{"formula": "RuSnSr₂O₆", "sg": "#87", "xc": "HSE06", "calculated band gap [eV]": 1.77}